Task: estimate the r2SCAN+rVV10 result for Sc/P co-substituted Pca2₁ HfO2 (Sc on 9.38% of cation sites, P on 9.38% of cation sites) (0 GPa, one Hf26Sc3P3O64 quasirandom supercell, lowest of the unconstrained ferroelectric switching paths found, 32 formula units) (remark: the saddle is unconfirmed).
Answer: volume per cation site (at the transition state) 33.58 Å³ and calculated band gap (at the transition state) 3.91 eV

Q: What does r2SCAN+rVV10//rev-vdW-DF2 give for the dissociation of adsorbed SiCl2F into adsorbed SiClF and Cl on Si/Ti-terminated C54 TiSi2(131) (a < b < c setting) (remark: the same calculation in rev-vdW-DF2 missed its lab check)?
A: The activation barrier from the adsorbed reactant is 0.12 eV.

Task: estimate the r2SCAN+rVV10 result for the etch step *Al + *OH + HF(g) + HF(g) → *Al-F + HF(g) + H2O(g) (HF turning OH into H2O, with a second HF as the proton's relay) on α-Al2O3(1-102) hydroxylated to 4.1 terminal OH and 4.1 bridging OH per nm² (1.22 nm² surface cell) (remark: the saddle covers only a later part of the step; so low a frequency is only rough).
Answer: lower bound on the transition state's imaginary frequency 170 cm-1

Task: estimate the r2SCAN-D4//ωB97X-D3(BJ) result for the gas-phase dissociative ionization e⁻ + Pt(CO)2(py) → Pt(CO)2⁺ + pyridine + 2 e⁻ (py: pyridine) (remark: not checked against measurements).
Answer: thermochemical threshold energy at 0 K 10.08 eV

Task: estimate the RPBE+D4 result for Al substituting for Si at the coincidence interface of Pnma NiSi(010) with two sheets of graphene (1.13 nm² per solute atom, 4:21 coincidence of surface unit cells, 12.6° in-plane rotation, strain in graphene of 2.4% and 1%) (remark: the same calculation in r2SCAN missed its lab check; an idealized interface, with no sites tried inside the graphene).
Answer: Rice-Wang change in the work of separation per solute atom (negative if embrittling) (solute on the NiSi fracture surface) -0.01 eV

Q: What does harmonic transition-state theory on rev-vdW-DF2 give for the step in which adsorbed CH2C and adsorbed O react to give adsorbed CHC and adsorbed OH on Rh(100) (remark: this method missed its lab check on barriers)?
A: The log10 of the forward rate constant in s⁻¹ (200 °C, per site at unit coverages) is 4.8, the log10 of the forward rate constant in s⁻¹ (300 °C, per site at unit coverages) is 6.2, the log10 of the forward rate constant in s⁻¹ (400 °C, per site at unit coverages) is 7.2 and the log10 of the backward rate constant in s⁻¹ (300 °C, per site at unit coverages) is 4.7.

Task: estimate the transition-state theory with Eckart tunneling on ωB97M-V//ωB97X-D3(BJ) result for the gas-phase formation of SiCl2F2 and HCl from SiCl3F and HF by protonolysis (remark: this method missed its lab check on rates).
Answer: log10 of the rate constant in cm³ molecule⁻¹ s⁻¹ (100 °C, high-pressure limit) -29.1, log10 of the rate constant in cm³ molecule⁻¹ s⁻¹ (200 °C, high-pressure limit) -25.7, log10 of the rate constant in cm³ molecule⁻¹ s⁻¹ (300 °C, high-pressure limit) -23.5 and log10 of the rate constant in cm³ molecule⁻¹ s⁻¹ (400 °C, high-pressure limit) -21.9

Task: estimate the HSE06 on r2SCAN+rVV10 geometries result for zinc blende Zn0.67Mg0.33O doped with Y on 12.5% of cation sites, charge-compensated by cation vacancies on 6.25% of cation sites (zero pressure, one Zn23Mg16Y6O48 SQS) (remark: this method missed its lab check).
Answer: calculated band gap (counting any defect levels) 3.36 eV

Q: What does DFT (PBEsol) give for bulk diffusion of Ru in Cu (remark: the same calculation in r2SCAN missed its lab check)?
A: The energy of the substitutional Ru above the most stable state of Ru there is 0.00 eV and the energy of the pair of substitutional Ru and a vacancy on Cu sites above the most stable state of Ru there is 1.23 eV.

Task: estimate the r2SCAN+rVV10//rev-vdW-DF2 result for the reaction Al(CH3)2Cl* → Al(CH3)Cl* + CH3* on Al-terminated θ-CuAl2(001) precovered with 1.1 iPr-amd per nm² (1.83 nm² cell, iPr-amd: N,N'-diisopropylacetamidinate) (remark: the same calculation in rev-vdW-DF2 missed its lab check on clean surfaces' barriers; the clean surface's cell may differ in width).
Answer: energy of the transition state less that on the clean surface, both relative to the gas 0.08 eV

Task: estimate the RPBE//rev-vdW-DF2 result for the reaction HfCp2NCl* → HfCp2N* + Cl* on Hf/N-terminated HfN(100).
Answer: activation barrier from the adsorbed reactant 1.20 eV

Q: What does r2SCAN ΔSCF on r2SCAN+rVV10 geometries give for a C atom (bonded to 3 H and C; one of 2 alike) of intact adsorbed acetylacetone (enol) on hydroxylated hexagonal La2O3(0001), with 10.0 OH per nm² (coverage 0.83 per nm²) (remark: its lab check passed, but had no case like this; one of several forms of this termination; the surface is metastable, as it has a lower form; at best metastable, as a reacted form is lower; a bond of the surface opens; a little less sure, as it converged slowly)?
A: The core-level C 1s binding energy (from the vacuum level of the adsorbate-free surface, calibrated to one measured line) is 288.63 eV.

Task: estimate the HSE06-D3(BJ)//r2SCAN+rVV10 result for the reaction SiH2Cl2(g) + H* → SiH2Cl* + HCl(g) (exchange with a surface group; the molecule's Cl atom bonds to the surface group's H atom, and the rest of the molecule stays on the surface) at a surface Ga atom on H-passivated GaN(0001) (H adatoms at 0.75 per surface atom, 1.05 nm² cell) (remark: not checked against measurements).
Answer: activation barrier (from an intermediate) 1.06 eV, transition-state energy (relative to the separated reactants) 0.01 eV, reverse barrier (from an intermediate) 0.65 eV and overall barrier (largest rise from any state to a later one, desorption included) 1.55 eV

Q: What does r2SCAN+rVV10 give for a surface Ti atom (bonded to 5 O, and to Cl of the adsorbate; 0.8 Å below the adsorbate-free surface's top heavy atom) beside intact adsorbed HCl on bare anatase-phase TiO2 (101) substrate (adsorbate coverage of 0.86 per nm²)?
A: The shortest bond length Ti-O is 1.81 Å, the longest bond length Ti-O is 2.05 Å and the bond length Ti-Cl (to the adsorbate) is 2.85 Å.

Task: estimate the ωB97M-V/SMD//B3LYP-D4 result for the aqueous cleavage of the Si-O bond of Si(C2H5)(CH3)2-OSiH3 (a cluster model of a silylated oxide or low-k film) by acid hydrolysis with H3O⁺ (1 M etchant, +3 explicit H2O, direct reaction, no adduct formed) (remark: this method missed its lab check; the change with temperature is unreliable; probably too high, as the hydronium must stay beside the bond).
Answer: Gibbs energy barrier at 80 °C (largest rise from the reactants or any minimum reached first) 107.3 kJ/mol, log10 of the Eyring rate per bond in s⁻¹ (80 °C, 1 mol/L of etchant) -3.0, Gibbs energy barrier at 160 °C (largest rise from the reactants or any minimum reached first) 121.1 kJ/mol and log10 of the Eyring rate per bond in s⁻¹ (160 °C, 1 mol/L of etchant) -1.6

Q: What does LAK ΔSCF on r2SCAN geometries give for an O atom (of a hydroxyl; neighbours Ga at 1.84 Å (which has 4 O), In at 2.13 Å (6 O); H at 1.029 Å; 1.03 Å from the defect) at interstitial H (charge -1; as a hydroxyl; nearest metals Ga at 2.1 Å, Ga at 2.3 Å, In at 2.4 Å, Zn at 2.7 Å and Zn at 3.2 Å) in amorphous oxide with a metal composition of In:Ga:Zn = 2:3:1 (remark: a learned potential made the glass; the structure isn't a minimum in HSE06; metals trap two of the electrons, and in HSE06 such forms are almost never as stable as charge +1; without the cell's charged background, about 0.2 eV higher per unit of positive charge)?
A: The core-level O 1s binding-energy shift (relative to its element's mean in the defect-free film) is 0.98 eV.

Q: What does r2SCAN + harmonic transition-state theory give for F migration by the interstitial mechanism in Re (space group P63/mmc) (in the fastest direction, along [001]) (remark: not checked against measurements; most of the impurity would be trapped at vacancies, so a measured diffusivity would be lower; reaching this path from the most stable site may cost more)?
A: The log10 of the diffusivity in m²/s (100 °C) is -19.4, the log10 of the diffusivity in m²/s (400 °C) is -13.7, the log10 of the diffusivity in m²/s (800 °C) is -11.1, the activation energy of diffusion (Arrhenius slope at 400 °C) is 0.94 eV and the log10 of the diffusion prefactor D0 in m²/s (400 °C) is -6.7.

Task: estimate the r2SCAN+rVV10 result for the ligand transfer O* + Htfac → O-H* + tfac* (tfac = trifluoroacetylacetonate), which hands tfac to a top Ga atom (originally bonded to 3 O) on bare (010) surface of β-Ga2O3 (1.37 nm² surface cell) (remark: the surface is metastable, as it has a lower form).
Answer: length of the new O-Ga bond in the product 1.87 Å and length of the new H-O bond in the product 0.97 Å

Q: What does transition-state theory with Eckart tunneling on CCSD(T)//ωB97X-D3(BJ) give for the gas-phase protolysis In(CH3)F2 + HF → InF3 + CH4 (remark: the same calculation in ωB97M-V missed its lab check on rates; its basis overbinds saddles with such heavy atoms, so the barrier is probably too low)?
A: The log10 of the rate constant in cm³ molecule⁻¹ s⁻¹ (100 °C, high-pressure limit) is -22.1, the log10 of the rate constant in cm³ molecule⁻¹ s⁻¹ (200 °C, high-pressure limit) is -20.2, the log10 of the rate constant in cm³ molecule⁻¹ s⁻¹ (300 °C, high-pressure limit) is -19.0 and the log10 of the rate constant in cm³ molecule⁻¹ s⁻¹ (400 °C, high-pressure limit) is -18.1.

Q: What does DFT (r2SCAN) give for an O atom (bonded to 1 Ga and 2 Zn; 3.78 Å from the defect) at two interstitial H from a split H2 (charge 0; as one H on metal and a hydroxyl; the metals nearest to either H are Zn at 1.6 Å, Ga at 2.4 Å, Zn at 2.5 Å, Ga at 2.6 Å and Zn at 2.7 Å) in reduced-density amorphous InGaZnO4 (ρ = 5.53 g cm⁻³) (remark: such values missed their lab check; a learned potential made the glass)?
A: The quadrupole coupling C_Q of ¹⁷O is -3.74 MHz and the field-gradient asymmetry η is 0.66.

Q: What does DFT (r2SCAN) give for Ge on As's site at the Ga core of the perfect 60° dislocation in GaAs (space group F-43m) (Burgers vector 1/2⟨110⟩, line along ⟨110⟩, glide plane (111), core structure: glide set, with a 5/7 ring and a single period, one defect per 16.0 Å of line) (remark: this method missed its lab check in Si; includes the potential of a charged line, which depends on the cell)?
A: The binding energy to the dislocation (positive if they attract, Fermi level 0.16 eV above the valence band) is 0.48 eV and the binding energy to the dislocation (positive if they attract, Fermi level 0.72 eV above the valence band) is 0.48 eV.

Q: What does LAK ΔSCF on r2SCAN geometries give for an In atom (neighbours O at 2.13, 2.15, 2.15 and 2.19 Å; H at 2.01 Å; nearest metal Zn at 3.01 Å; 1.67 Å from the defect) at an O vacancy holding one H (charge -1; as H on metal; the missing O was bonded to 3 In; nearest metals In at 1.7 Å, In at 2.0 Å, In at 2.3 Å, In at 2.9 Å and Zn at 3.4 Å) in indium zinc oxide (amorphous, 5 In per 1 Zn) (remark: not checked against measurements; a learned potential made the glass; the structure isn't a minimum in HSE06; it may ionize in a larger cell; metals trap two of the electrons, and in HSE06 such forms are almost never as stable as charge +1; without the cell's charged background, about 0.2 eV higher per unit of positive charge)?
A: The core-level In 3d binding-energy shift (relative to its element's mean in the defect-free film) is 0.42 eV.

Task: estimate the r2SCAN+rVV10 with HSE06 band edges result for niobium on the antimony site (Nb_Sb) in stibnite Sb2S3 (4c Wyckoff site, 5 S neighbors at an average of 2.70 Å, chemical potentials referenced to the elemental phases (Δμ_i = 0)) (remark: not checked against measurements).
Answer: formation energy with Fermi level in mid gap -1.61 eV and most stable charge with Fermi level in mid gap 2 e

Task: estimate the RPBE result for a 3-atom Sb cluster on θ-TaN(0001) with a full layer of NH in the sites of the next N (without surface reaction) (remark: the same calculation in r2SCAN+rVV10 missed its lab check; an idealized termination).
Answer: energy of the heaped or upright form less the flat-lying form 0.01 eV